At the r2SCAN+U level, molybdenum oxide (Mo3O8) (space group P21) shows a density of 3.89 g/cm³ and an energy above competing phases of 7 meV/atom.
At the r2SCAN+rVV10 level, Tl15Sr16AuBr32Cl16 (space group P1) shows a density of 4.90 g/cm³ and a cohesive energy of 3.65 eV/atom.
At the r2SCAN+U+rVV10 level, Fe(SO4)(OH) (space group P-1) shows a density of 3.35 g/cm³.
At the r2SCAN level, Rb3Ti8O8N4 (space group P-3m1) shows a density of 4.77 g/cm³, an energy above competing phases of 39 meV/atom, a cohesive energy of 6.03 eV/atom and a states at Fermi level of 0.31 per eV per atom.
According to r2SCAN, strontium niobium oxide (Sr3Nb4O12) (space group Pmma) has a density of 5.37 g/cm³, an energy above competing phases of -1 meV/atom, a cohesive energy of 6.56 eV/atom and a states at Fermi level of 0.22 per eV per atom.
At the r2SCAN+rVV10 level, Ra2Ba2O(O2)3 (space group P4/nmm) shows a density of 7.01 g/cm³, an energy above competing phases of 11 meV/atom and a cohesive energy of 4.73 eV/atom.
At the r2SCAN level, intermetallic TiRh11 (space group P-3m1) shows a density of 11.83 g/cm³, an energy above competing phases of 5 meV/atom, a cohesive energy of 5.61 eV/atom and a states at Fermi level of 1.00 per eV per atom.
According to r2SCAN+rVV10, AsTe3 (space group R-3) has a density of 6.59 g/cm³, an energy above competing phases of 142 meV/atom, a cohesive energy of 2.51 eV/atom and a states at Fermi level of 0.58 per eV per atom.
At the HSE06 level, Nd3Cu2Hf(PO4)(SO4)3(TeO3)4 (space group P1) shows a density of 5.14 g/cm³ and an energy above competing phases of 29 meV/atom.
According to r2SCAN+rVV10, cesium lanthanum gallium silicide (Cs2La3Ga5Si4) (space group C2/m) has a density of 4.21 g/cm³, an energy above competing phases of 96 meV/atom, a cohesive energy of 3.99 eV/atom and a states at Fermi level of 0.33 per eV per atom.
According to r2SCAN, manganese titanium oxide (MnTi7O16) (space group P21/m) has a density of 3.98 g/cm³, an energy above competing phases of 16 meV/atom and a cohesive energy of 6.54 eV/atom.
According to r2SCAN, Ba23PbSb8(BO3)8 (space group P3m1) has a density of 5.05 g/cm³, an energy above competing phases of 22 meV/atom and a cohesive energy of 5.41 eV/atom.